Computed values

bare TiN(100) versus amorphous Si3N4 with 4.3 NH2 and 4.3 NH per nm², initial uptake of tricarbonyl(trimethylenemethane)ruthenium after the inhibitor benzotriazole (100 Pa; a full layer wherever it stays), precursor at 10 Pa by transition-state theory on rev-vdW-DF2//r2SCAN+rVV10 (no better than guessing on published processes) (remark: this method missed its lab check on sticking probabilities; first steps on ideal surfaces, not a film's selectivity; one patch of a glass that a learned potential made; the limits are for a further step that takes 1 s or no time; the slab has a lower form; this approach missed its lab check on selectivity; uptake on Si3N4 may be too low; uptake on TiN(100) is rough) => log₁₀ of uptake rate on TiN(100) over Si3N4 (lower limit, 150 °C) -42.4, log₁₀ of uptake rate on TiN(100) over Si3N4 (lower limit, 250 °C) -34.7, log₁₀ of uptake rate on TiN(100) over Si3N4 (lower limit, 350 °C) -29.4, upper estimate of the log10 relative uptake rate, TiN (100) versus Si3N4, at 150 °C -36.4, upper estimate of the log10 relative uptake rate, TiN (100) versus Si3N4, at 250 °C -27.6, upper estimate of the log10 relative uptake rate, TiN (100) versus Si3N4, at 350 °C -23.5